According to PET-MAD-S 1.6 (machine-learned potential), hexagonal ordered Si$_{0.5}$Ge$_{0.5}$ (P$\bar{6}$m2, #187) ((10$\bar{1}$0) in-plane biaxial strain of +1.5%) has an energy relative to the unstrained cell of 5.260 meV/atom and a mean in-plane stress, positive in tension of 2.496 GPa.